Pt3Al (space group Pm-3m), Pb substituting for Al, 1 in 8 | HSEsol | N(E) within ~0.4 eV of EF: 0.456 states/eV per atom